Computed values

formula; symmetry; case; functional; remark; ¹¹⁵In isotropic hyperfine constant [MHz]; ¹¹⁵In anisotropic HF coupling A_aniso (A∥ = A_iso + 2A_aniso) [MHz]
InGaZnO₄; P2/m, #10; complex formed by an In-site vacancy and a Ga-on-Zn antisite defect, Ga and Zn ordered in rows, charge -1, spin 1/2, on the In site with 6 O at a mean 2.19 Å, about Cs symmetry, nucleus: In with 6 O at 2.11 to 2.29 Å, 3.97 Å from the atom with the most spin, mean of 2 alike; DD-PBE0 on HSE06 geometries; the isotropic part lacks core polarization; -2.79; 0.25
bixbyite In₂O₃; Ia3̄, #206; complex formed by an O self-interstitial and Si at the In position, charge +2, spin 1/2, on the In site with 6 O at a mean 2.19 Å, about C1 symmetry, nucleus: In with 6 O at 2.10 to 2.31 Å, 3.22 Å from the atom with the most spin; HSE06; the isotropic part lacks core polarization; -28.9; 2.15
Si; -; complex formed by In on a lattice site and B on a lattice site, charge -1, spin 1/2, about C3v symmetry, nucleus: In with 1 B at 2.46 Å and 3 Si at 2.56 Å, part of the defect, 2.46 Å from the atom with the most spin; HSE06; the isotropic part lacks core polarization; -18.3; 86.6
InP; -; phosphorus–indium divacancy, charge +1, spin 1/2, about Cs symmetry, nucleus: In with 4 P at 2.56 Å, 4.8 Å from the atom with the most spin; DD-PBE0 on HSE06 geometries; the isotropic part lacks core polarization; -15.1; -0.34